Calculated properties

| formula | symmetry | case | theory | remark | result | measured |
|---|---|---|---|---|---|---|
| CsRbPtCl6 | F-43m | (110) facet, 14.7 Å thick | GGA-PBEsol | doubtful: it includes the strain energy of another functional's geometry | surface energy σ 0.16 J/m2 | - |
| GeSiN2O | P2_1 | (100) facet, 14.4 Å thick | PBE+D3(BJ) | doubtful: it includes the strain energy of another functional's geometry | surface energy σ 1.83 J/m2 | - |
| CSi2 | Imm2 | - | GGA-PBE | - | lattice constant a 3.232 Å; lattice parameter b 10.14 Å; unit-cell parameter c 4.807 Å; theoretical density 2.874 g/cm3; average nearest-neighbor distance ⟨d_NN⟩ 1.989 Å; minimum distance between any two atoms 1.925 Å | - |
| PdCd3 | Pm-3m | neutral interstitial Cd (Cd_i), 32 atoms/cell | r²SCAN | - | near-Fermi-level density of states (DOS, window half-width ≈ 0.4 eV) 0.282 states/eV per atom | - |
| Lu2TaNbO8 | P2 | - | MACE-MPA-0 (machine-learned potential) | - | formation energy -3.38 eV/atom | - |
| IrPtGe2 | Pmn2_1 | - | SevenNet-0 (machine-learned potential) | - | formation energy -0.43 eV/atom | - |
| YHfZr2 | Pmm2 | - | AM05 | - | near-Fermi-level density of states (DOS, window half-width ≈ 0.4 eV) 1.039 states/eV per atom | - |
| Sb2AsS2 | C2/m | (110) facet, 7.3 Å thick | revPBE+D3(BJ) | - | EA 4.16 eV | - |
| GaAlNP | P222_1 | - | DFT-LDA | doubtful | near-Fermi-level density of states (DOS, window half-width ≈ 0.4 eV) 0.058 states/eV per atom | - |
| Pb3HgSeTe3 | Amm2 | (010) facet, 6.1 Å thick | GGA-PBEsol | - | EA 3.94 eV | - |
| alpha-BeBr2 | - | neutral Br-site vacancy (VBr), 30 atoms/cell | rev-vdW-DF2 | - | cell spin magnetic moment 1 μB; largest on-site spin moment 0.167 μB | - |
| Ru2Ni3PtAl6 | Cm | - | WC | doubtful: it includes the strain energy of another functional's geometry | energy relative to the composition-weighted average of RuNi2Al3 and RuPt2Al3 in their Cmmm forms 5.435 meV/atom | - |
| WNbS2Se2 | P-6m2 | - | PBE+D3(BJ) | - | lattice constant a 3.274 Å; unit-cell parameter c 12.40 Å | - |
| In2Ga3As3Sb2 | P1 | substitutional Si on the Sb site (SiSb) (next to 1 Ga and 3 In), substituted fraction x = 1/6 | r²SCAN | - | lattice constant a 4.222 Å; lattice parameter b 4.221 Å; unit-cell parameter c 17.56 Å; average nearest-neighbor distance at the 4-coordinate dopant site 2.498 Å; volume change per atom -2.527 % | - |
| SnSi2 | I-4m2 | (100) facet, slab thickness 4.1 Å, H-passivated | SCAN | doubtful: it includes the strain energy of another functional's geometry | surface energy referenced to the bulk and molecular H2 0.205 J/m2 | - |
| ordered Hf0.5Ti0.5O2 | C2/m | neutral Hf-site vacancy (VHf), 36 atoms/cell | HSEsol | - | calculated largest energy gap near the Fermi level 2.207 eV; calculated highest occupied to lowest unoccupied eigenvalue gap 1.280 eV; cell spin magnetic moment 2 μB; largest on-site spin moment 0.492 μB | Hf0.5Ti0.5O2 (orthorhombic, Pbcn): optical gap 3.42 eV (film, annealed, indirect allowed transition, XPS Hf:Ti 0.38:0.62, optical absorption) |
| Ga2SiTe | P3m1 | (11-20) facet, 8.3 Å thick | GGA-PBE | - | calculated minimum direct band gap 0.958 eV | - |
| BiSbSTe2 | C2/m | - | PBE+D3 | - | V/N 31.7 Å³ per atom | - |
| LaAu3 | P6_3/mmc | (0001) facet, 9.4 Å thick | vdW-DF-cx | doubtful | near-Fermi-level density of states (DOS, window half-width ≈ 0.2 eV) 0.407 states/eV per atom | - |
| VMo3N4 | P-3m1 | - | r²SCAN | - | near-Fermi-level density of states (DOS, window half-width ≈ 0.4 eV) 0.417 states/eV per atom | - |
| ordered Ta0.25Nb0.75S2 | Cmmm | (100) facet, 4.2 Å thick | GGA-PBEsol | - | surface energy σ 0.86 J/m2 | - |
| Zr2Ir | I4/mcm | (101) facet, 4.3 Å thick | r²SCAN | - | average nearest-neighbor distance ⟨d_NN⟩ 2.593 Å; film thickness measured between the outermost atomic centers 2.670 Å; minimum distance between any two atoms 2.527 Å | - |
| TiSiO4 | Pmn2_1 | - | rigid-ion Morse (force field) | - | V/N 9.4 Å³ per atom | - |
| ZnScGaO4 | Imma | - | HSEsol | doubtful: it includes the strain energy of another functional's geometry | energy relative to the composition-weighted average of ZnGa2O4 and ZnSc2O4 in their Fd-3m forms 32.26 meV/atom | - |
| TiTa7Al2C6 | P3m1 | - | PET-OMat-S (machine-learned potential) | - | K_0 221 GPa | - |
| ordered AlSe0.5S0.5 | P-6m2 | neutral Al-site vacancy (VAl) (next to 1 Al and 3 S), 32-atom supercell, referenced to the pure elements | r2SCAN+D3(BJ) | doubtful: it includes the strain energy of another functional's geometry | defect formation enthalpy ΔH_f 3.37 eV | - |
| HgZnSeTe | R3m | (11-20) surface, 8.8 Å film | GGA-PBE | - | E_vac − E_VBM 5.30 eV | - |
| theta-Al2O3 | - | (100) facet, 11.5 Å thick | HSE06@PBE | - | calculated band gap E_g 6.14 eV | bulk Al2O3 (θ, C2/m): band gap 7.4 eV |
| L11 NiCu | - | (11-20) facet, 7.4 Å thick | CHGNet 0.3.0 (machine-learned potential) | - | surface energy σ 1.59 J/m2 | - |
| Zn2AsBr | R3m | (11-20) surface, 4.1 Å film | DFT-LDA | - | calculated band gap E_g 2.32 eV | - |
| CaAl2Si2 | P-3m1 | (11-20) facet, 8.3 Å thick | r²SCAN | - | E_vac − E_VBM 4.07 eV | - |
| Fe3Sn | P6_3/mmc | (0001) facet, 8.5 Å thick | LDA (VWN) | - | magnetic moment per atom 1.65 μ_B/atom | - |